Formula; Space group; Functional; Remark; Result
Sc2Co; I4/mcm; DFT (r2SCAN); -; magnitude of the spin polarization at the Fermi level 0.0 %
LaMnFeSi2; I-4m2, tetragonal; DFT (r2SCAN); -; magnitude of the spin polarization at the Fermi level 40 %
TaCo3; P6_3/mmc, hexagonal; DFT (r2SCAN); -; magnitude of the spin polarization at the Fermi level 90 %
Ti2OTe2; I4/mmm, tetragonal; r²SCAN+D4; the magnetic order is undecided; magnitude of the spin polarization at the Fermi level 41 %
MnRuAs; Ima2, orthorhombic; DFT (r2SCAN); -; "magnitude of the spin polarization at the Fermi level 37 %; min(E_non-FM) − EFM 40 meV per magnetic atom"
MnCoGe; Pnma; DFT (r2SCAN); -; magnitude of the spin polarization at the Fermi level 85 %
Li2NiCoO4; P2/m; r²SCAN+U; -; magnitude of the spin polarization at the Fermi level 100 %